AlGa3 [Pm-3m] | GGA-PBE (remark: doubtful) | enthalpy of mixing ΔH_mix with respect to pure Fm-3m aluminum and Fm-3m gallium 36.91 meV atom⁻¹